CHGNet 0.3.0 (machine-learned potential) run on tetragonal Ac2AlCrO6 (P4/mmm, #123) (remark: not the ground state) finished: lowest Γ-point phonon frequency excluding acoustic modes (imaginary reported as negative) = -151.1 cm⁻¹
PET-OMat-S (machine-learned potential) run on orthorhombic ordered Hf1.5Ti0.5Au3 (Amm2, #38) (remark: without LO-TO splitting) finished: highest phonon wavenumber at q = 0 (without LO–TO splitting) = 177 cm⁻¹